Calculated properties

Formula & Symmetry & Functional & Calculated smallest valence-to-conduction band gap at the same k-point [eV] \\
\hline
SrCdNBr & R-3m & DFT-HSE06 & 1.985 \\